Computed values

HSE run on cubic In3Al5O12 in Ia-3d, neutral O vacancy (V_O), under oxygen-rich conditions finished: defect formation enthalpy ΔHf = 5.56 eV